{"formula": "ZrMoWO8", "sg": "#156", "xc": "r2SCAN+D3(BJ)", "remark": "doubtful: the cell and its end members may not have kept one structure", "energy of mixing from ZrMo2O8 and ZrW2O8 in the P-3m1 structure [meV/atom]": 0.239}